Simulation summary

[HSE06 hybrid DFT] Cr₅P₄I₄ (P3m1), (0001) biaxial strain, ε = +3%: largest atomic spin magnetic moment = 3.060 μB
[PBE+U] CrTiCa₂O₆ (I4/mmm): largest atomic spin magnetic moment = 1.960 μB
[HSE06 hybrid DFT] CrOBr (chromium oxybromide), sheet: largest atomic spin magnetic moment = 2.914 μB
[DFT (PBE)] Mn5Al2B2C (R-3m): largest atomic spin magnetic moment = 1.940 μB
[DFT (PBEsol)] TiBr3, sheet, -1.5% biaxial strain in its plane: largest atomic spin magnetic moment = 0.731 μB, E_strain = 3.155 meV atom⁻¹, average in-plane stress σ_2D (+ tensile, − compressive) = -0.631 N/m
[r2SCAN meta-GGA] Ni₂FeTeO₆ (R3): largest atomic spin magnetic moment = 3.960 μB
[r2SCAN meta-GGA] NaMnMo2O8 (C2/c): largest atomic spin magnetic moment = 3.720 μB
[HSEsol] AlFe₂Mn (I4/mmm): largest atomic spin magnetic moment = 3.394 μB